VCo₂Si₆ (P3̄m1); DFT-PBEsol; volume: 13.3 Å³ per atom